[hybrid DFT (HSE06)] BaMo0.5W0.5O4 in I41/a, random solid solution: computed band-gap energy = 5.7 eV
[hybrid DFT (HSE06)] Hf0.938Mo0.062O2 in P21/c, random solid solution: computed band-gap energy = 3.2 eV